BEEF-vdW gives Bi2CuK3Cs2 in R3m an energy of mixing from Cs5CuBi2 and K5CuBi2 in the R-3m structure of -7.724 meV/atom.
r²SCAN+D3(BJ)-ATM predicts that a neutral Si vacancy (next to 10 Mo) in Mo10Si5P in C2 (vs. pure elements, 32 atoms/cell) has a formation energy of 3.02 eV.
HSE06 gives Zn2Mg6SeS5Te2 in Fmm2 an energy of mixing from Mg3ZnSe3Te and Mg3ZnS3Te in the Pmm2 structure of 5.087 meV/atom.
PBEsol gives Zn20Fe2Zr in Fd-3m a density of states within about 0.4 eV of the Fermi level of 0.306 states/eV per atom, a shear modulus (Hill average) of 68.18 GPa, a Young's modulus (Hill average) of 171.3 GPa, an elastic constant C11 of 200.8 GPa, an elastic constant C12 of 75.31 GPa and an elastic constant C44 of 72.07 GPa.
HSE12 predicts that the (010) Ir5Cr surface in Cmmm (slab thickness = 5.7 Å) has a density of states within about 0.2 eV of the Fermi level of 0.592 states/eV per atom, a spin polarisation near the Fermi level of 22.48 % and a largest spin moment on one atom of 2.983 μB.
N12-SX gives a neutral Al-on-Sc antisite (site 1 of 2) in Sc2In3AlN6 in Cm (24-atom cell) a calculated widest gap near the Fermi level of 2.424 eV and a calculated gap between filled and empty levels of 2.424 eV.
r²SCAN+rVV10 predicts that VMo3SeTe7 in P3m1 has a lattice constant a of 3.529 Å and a lattice constant c of 28.03 Å.
SevenNet-l3i5 (machine-learned potential) gives RhCoNb2 in C2/m a volume of 15.3 Å³/atom.
PBEsol gives MgBaS2 in Pnma a hole mass (harmonic mean over directions) of 0.665 m_e, a shear modulus (Hill average) of 19.52 GPa, a Young's modulus (Hill average) of 48.73 GPa, a Poisson's ratio (Hill average) of 0.248 and a longitudinal speed of sound in a polycrystal of 3.970 km/s.
vdW-DF2 gives the (100) surface of Ca2Pb in Pnma (7.4 Å film) (remark: doubtful: it includes the strain energy of another functional's geometry) a surface energy of 0.50 J/m2.
PBEsol gives SnCuPd2 in P4/mmm a density of states within about 0.4 eV of the Fermi level of 0.473 states/eV per atom.
PBEsol predicts that ZrAl4SiO10 in Amm2 has a formation energy of -3.02 eV/atom.
r2SCAN predicts that Mn-site Cr in orthorhombic Al6Mn (on 1 of 4 sublattice sites) has a lattice constant a of 7.503 Å, a lattice constant b of 6.415 Å, a lattice constant c of 8.771 Å, a mean distance from the doped site to its 10 nearest neighbours of 2.547 Å and a change in volume per atom of 0.892 %.
r2SCAN gives Te substituting for S (next to 1 Cu, 2 In and 1 Sn) in CuInSnS4 in Imma (1 in 16) a lattice constant a of 7.500 Å, a lattice constant b of 7.541 Å, a lattice constant c of 10.57 Å, a mean distance from the doped site to its 4 nearest neighbours of 2.757 Å and a change in volume per atom of 2.563 %.
r²SCAN+SOC gives the (110) surface of ZrPdAg in I4mm (12.3 Å film) a surface energy of 1.49 J/m2.
r2SCAN predicts that a neutral Mg-on-Eu antisite in EuMg2Sb2 in P-3m1 (30-atom cell, from the pure elements) has a formation energy of 2.44 eV.